First-principles data

formula & space group & method & calculated E$_{g}$ [eV] \\
\hline
monoclinic HgGe$_{2}$O$_{5}$ & C2/c & HSE & 2.6 \\